Q: What does LAK on r²SCAN geometries give for an In atom (bonded to 6 O; to 7 O without the defect; 2.25 Å from the defect) at an O vacancy holding one H (charge +1; as H on metal; the missing O was bonded to 3 In and 1 Zn; nearest metals In at 2.0 Å, Zn at 2.0 Å, In at 2.3 Å, In at 2.4 Å and Ga at 3.2 Å) in amorphous In-Ga-Zn-O (In:Ga:Zn = 2:1:1) (remark: such values missed their lab check, which had only other elements; a learned potential made the glass)?
A: The quadrupole coupling C_Q of ¹¹⁵In is 209 MHz.

Q: What does LAK on r²SCAN geometries give for an In atom (bonded to 5 O; 2.45 Å from the defect) at an O vacancy (charge 0; the missing O was bonded to 4 In; nearest metals In at 1.9 Å, In at 2.0 Å, In at 2.4 Å, In at 2.5 Å and In at 3.6 Å) in In2O3 in the amorphous state (remark: such values missed their lab check, which had only other elements; a learned potential made the glass; it may ionize in a larger cell)?
A: The quadrupole coupling C_Q of ¹¹⁵In is 179 MHz.

Task: estimate the HSE06 on r²SCAN geometries result for an In atom (neighbours O at 2.05, 2.17, 2.19, 2.27 and 2.29 Å; nearest metal Zn at 2.96 Å; 3.04 Å from the defect) at interstitial H (charge +1; as a hydroxyl; nearest metals Zn at 2.3 Å, Zn at 2.5 Å, In at 2.8 Å, In at 2.8 Å and In at 3.0 Å) in a-In-Zn-O (cation ratio In:Zn = 1:3) (remark: such values missed their lab check, which had only other elements; a learned potential made the glass; includes a lasting rearrangement of the glass; the sign means little, as η is near 1).
Answer: quadrupole coupling C_Q of ¹¹⁵In 202 MHz and field-gradient asymmetry η 1

Q: What does r²SCAN give for an In atom (bonded to 6 O; 3.88 Å from the defect) at an O vacancy holding two H (charge +2; as one H on metal and a hydroxyl; the missing O was bonded to 2 In and 2 Zn; nearest metals In at 2.1 Å, In at 2.2 Å, Zn at 2.6 Å, Zn at 3.1 Å and Zn at 3.2 Å) in amorphous In-Ga-Zn-O (In:Ga:Zn = 2:1:3) (remark: such values missed their lab check, which had only other elements; a learned potential made the glass)?
A: The quadrupole coupling C_Q of ¹¹⁵In is 168 MHz and the field-gradient asymmetry η is 0.57.

Q: What does LAK on r²SCAN geometries give for an In atom (bonded to 5 O; 2.29 Å from the defect) at an O vacancy holding one H (charge +1; as H on metal; the missing O was bonded to 2 In and 2 Zn; nearest metals Zn at 1.5 Å, In at 2.2 Å, In at 2.3 Å, Zn at 2.3 Å and Zn at 3.4 Å) in amorphous In-Ga-Zn-O (In:Ga:Zn = 3:1:1) (remark: such values missed their lab check, which had only other elements; a learned potential made the glass)?
A: The quadrupole coupling C_Q of ¹¹⁵In is 132 MHz.

Q: What does LAK on r²SCAN geometries give for an In atom (bonded to 5 O and 1 H; to 5 O without the defect; 2.18 Å from the defect) at an O vacancy with one H 2.8 Å away (charge -1; as H on metal; the missing O was bonded to 3 In; the metals nearest to the vacant site are In at 1.5 Å, In at 1.9 Å, In at 2.3 Å, In at 2.8 Å and In at 3.4 Å) in a-In-Zn-O (cation ratio In:Zn = 5:1) (remark: such values missed their lab check, which had only other elements; a learned potential made the glass; metals trap two of the electrons, and in HSE06 such forms are almost never as stable as charge +1)?
A: The quadrupole coupling C_Q of ¹¹⁵In is 191 MHz.

Q: What does LAK on r²SCAN geometries give for an In atom (bonded to 5 O and 1 H; to 6 O without the defect; 2.13 Å from the defect) at an O vacancy holding one H (charge -1; as H on metal; the missing O was bonded to 2 In, 1 Ga and 1 Zn; nearest metals In at 2.1 Å, Zn at 2.1 Å, Ga at 2.3 Å, In at 2.9 Å and Ga at 3.4 Å) in amorphous In-Ga-Zn-O (In:Ga:Zn = 2:3:1) (remark: such values missed their lab check, which had only other elements; a learned potential made the glass; it may ionize in a larger cell; metals trap two of the electrons, and in HSE06 such forms are almost never as stable as charge +1)?
A: The quadrupole coupling C_Q of ¹¹⁵In is 332 MHz.

Q: What does LAK on r²SCAN geometries give for an In atom (bonded to 6 O at 2.13 to 2.26 Å) in a-In-Zn-O (cation ratio In:Zn = 1:2) (defect-free, quenched sample 3) (remark: such values missed their lab check, which had only other elements; a learned potential made the glass)?
A: The quadrupole coupling C_Q of ¹¹⁵In is -115 MHz.

Task: estimate the r²SCAN with semicore states result for an In atom (bonded to 6 O at 2.07 to 2.48 Å) (the higher in coupling of 2 such) in amorphous In-Ga-Zn oxide (In:Ga:Zn = 10:1:1) (defect-free, quenched sample 6) (remark: such values missed their lab check, which had only other elements; a learned potential made the glass; the sign means little, as η is near 1).
Answer: quadrupole coupling C_Q of ¹¹⁵In 208 MHz

Task: estimate the LAK on r²SCAN geometries result for an In atom (bonded to 6 O; 3.99 Å from the defect) at interstitial H (charge -1; as H on metal; nearest metals Ga at 1.7 Å, In at 1.9 Å, Ga at 2.9 Å, Ga at 3.0 Å and In at 3.5 Å) in a-In-Ga-O (cation ratio In:Ga = 1:1) (remark: such values missed their lab check, which had only other elements; a learned potential made the glass; usually not the lowest form at this charge).
Answer: quadrupole coupling C_Q of ¹¹⁵In -130 MHz

Q: What does HSE06 on r²SCAN geometries give for an In atom (bonded to 6 O; 2.77 Å from the defect) at interstitial H (charge -1; as a hydroxyl; nearest metals In at 2.6 Å, In at 2.8 Å, In at 2.8 Å, In at 2.8 Å and Ga at 2.8 Å) in a-In-Ga-O (cation ratio In:Ga = 2:1) (remark: such values missed their lab check, which had only other elements; a learned potential made the glass; metals trap two of the electrons, and in HSE06 such forms are almost never as stable as charge +1; includes a lasting rearrangement of the glass)?
A: The quadrupole coupling C_Q of ¹¹⁵In is -74 MHz.

Q: What does r²SCAN with semicore states give for an In atom (bonded to 6 O at 2.08 to 2.30 Å) in amorphous In-Ga-Zn-O (In:Ga:Zn = 4:1:1) (defect-free, quenched sample 7) (remark: such values missed their lab check, which had only other elements; a learned potential made the glass)?
A: The quadrupole coupling C_Q of ¹¹⁵In is 143 MHz.

Task: estimate the LAK on r²SCAN geometries result for an In atom (bonded to 4 O; to 5 O without the defect; 2.53 Å from the defect) at an O vacancy (charge 0; the missing O was bonded to 2 In and 1 Ga; nearest metals In at 1.8 Å, Ga at 1.8 Å, In at 2.5 Å, Ga at 3.6 Å and Ga at 3.6 Å) in amorphous In-Ga oxide (In:Ga = 1:2) (remark: such values missed their lab check, which had only other elements; a learned potential made the glass).
Answer: quadrupole coupling C_Q of ¹¹⁵In -330 MHz

Q: What does LAK on r²SCAN geometries give for an In atom (bonded to 5 O at 2.07 to 2.28 Å) in amorphous In-Ga oxide (In:Ga = 3:1) (defect-free, quenched sample 6) (remark: such values missed their lab check, which had only other elements; a learned potential made the glass)?
A: The quadrupole coupling C_Q of ¹¹⁵In is -266 MHz.

Q: What does LAK on r²SCAN geometries give for an In atom (bonded to 6 O; 3.24 Å from the defect) at an O vacancy (charge +2; the missing O was bonded to 1 In and 2 Ga; nearest metals In at 1.8 Å, Ga at 2.2 Å, Ga at 2.5 Å, In at 3.2 Å and Ga at 3.5 Å) in amorphous In-Ga-Zn-O (In:Ga:Zn = 1:4:1) (remark: such values missed their lab check, which had only other elements; a learned potential made the glass; includes a lasting rearrangement of the glass)?
A: The quadrupole coupling C_Q of ¹¹⁵In is -68 MHz.

Q: What does LAK on r²SCAN geometries give for an In atom (bonded to 6 O; 3.71 Å from the defect) at an O vacancy with one H 2.3 Å away (charge +1; as H on metal; the missing O was bonded to 1 In, 1 Ga and 2 Zn; the metals nearest to the vacant site are Ga at 2.0 Å, Zn at 2.2 Å, Zn at 2.4 Å, In at 3.0 Å and Ga at 3.1 Å) in InGaZnO4 in the amorphous state (remark: such values missed their lab check, which had only other elements; a learned potential made the glass)?
A: The quadrupole coupling C_Q of ¹¹⁵In is -152 MHz.

Task: estimate the LAK on r²SCAN geometries result for an In atom (bonded to 5 O and 1 H; to 6 O without the defect; 2.26 Å from the defect) at an O vacancy holding two H (charge +2; as one H on metal and a hydroxyl; the missing O was bonded to 4 In; nearest metals In at 2.1 Å, In at 2.3 Å, In at 2.3 Å, In at 2.7 Å and Zn at 3.7 Å) in a-In-Zn-O (cation ratio In:Zn = 2:1) (remark: such values missed their lab check, which had only other elements; a learned potential made the glass).
Answer: quadrupole coupling C_Q of ¹¹⁵In 265 MHz

Task: estimate the r²SCAN with semicore states result for an In atom (bonded to 5 O at 2.04 to 2.28 Å) in amorphous In-Ga oxide (In:Ga = 1:5) (defect-free, quenched sample 3) (remark: such values missed their lab check, which had only other elements; a learned potential made the glass; the sign means little, as η is near 1).
Answer: quadrupole coupling C_Q of ¹¹⁵In 286 MHz

Q: What does LAK on r²SCAN geometries give for an In atom (bonded to 5 O; 3.80 Å from the defect) at an O vacancy with one H 4.2 Å away (charge -1; as H on metal; the missing O was bonded to 1 In and 3 Zn; the metals nearest to the vacant site are Ga at 1.5 Å, In at 1.8 Å, Zn at 2.5 Å, Zn at 2.6 Å and Zn at 3.3 Å) in amorphous In-Ga-Zn-O (In:Ga:Zn = 1:1:4) (remark: such values missed their lab check, which had only other elements; a learned potential made the glass; metals trap two of the electrons, and in HSE06 such forms are almost never as stable as charge +1)?
A: The quadrupole coupling C_Q of ¹¹⁵In is -50 MHz.

Q: What does LAK on r²SCAN geometries give for an In atom (bonded to 6 O at 2.10 to 2.38 Å) in amorphous In-Ga-Zn-O (In:Ga:Zn = 3:2:1) (defect-free, quenched sample 5) (remark: such values missed their lab check, which had only other elements; a learned potential made the glass)?
A: The quadrupole coupling C_Q of ¹¹⁵In is 283 MHz.

Q: What does LAK on r²SCAN geometries give for an In atom (bonded to 5 O; 3.44 Å from the defect) at interstitial H (charge +1; as a hydroxyl; nearest metals In at 2.4 Å, In at 2.4 Å, Ga at 2.4 Å, Zn at 2.6 Å and Zn at 3.2 Å) in amorphous In-Ga-Zn-O (In:Ga:Zn = 3:1:2) (remark: such values missed their lab check, which had only other elements; a learned potential made the glass)?
A: The quadrupole coupling C_Q of ¹¹⁵In is 109 MHz.

Task: estimate the r²SCAN result for an In atom (neighbours O at 2.04, 2.09, 2.14, 2.16 and 2.29 Å; nearest metal In at 3.07 Å; 2.15 Å from the defect) at an O vacancy (charge +2; the missing O was bonded to 3 In; nearest metals In at 2.1 Å, In at 2.3 Å, In at 2.4 Å, In at 3.0 Å and In at 3.2 Å) in amorphous In-Ga-Zn-O (In:Ga:Zn = 5:1:6) (remark: such values missed their lab check, which had only other elements; a learned potential made the glass).
Answer: quadrupole coupling C_Q of ¹¹⁵In -229 MHz and field-gradient asymmetry η 0.70

Task: estimate the HSE06 on r²SCAN geometries result for an In atom (bonded to 4 O; to 5 O without the defect; 2.44 Å from the defect) at an O vacancy (charge +2; the missing O was bonded to 2 In and 1 Ga; nearest metals Ga at 2.4 Å, In at 2.4 Å, In at 2.4 Å, Zn at 3.0 Å and In at 3.6 Å) in amorphous In-Ga-Zn-O (In:Ga:Zn = 1:2:1) (remark: such values missed their lab check, which had only other elements; a learned potential made the glass).
Answer: quadrupole coupling C_Q of ¹¹⁵In -332 MHz